WC predicts that PtRbO6I (P312, #149) (remark: doubtful) has a mh* (harmonic average over directions) of 3.447 m_0.
PBEsol+SOC predicts that the Sc-Cd-Ga compound Sc2CdGa3 (P3m1, #156) has a density of states within about 0.2 eV of the Fermi energy of 0.446 states/eV per atom.
hybrid DFT (HSE06) predicts that KLi2SbS4 (I-42m) has a mean atomic volume of 24.2 Å³/atom.
DFT (r2SCAN) gives quaternary Heusler CoFeCrGe a density of states within about 0.2 eV of the Fermi energy of 0.534 states/eV per atom, a ⟨vF⟩ of 2.056 10⁵ m/s, a spin polarisation of the electronic states near the Fermi level of 94.36 % and a largest local magnetic moment (spin contribution) of 2.069 μ_B.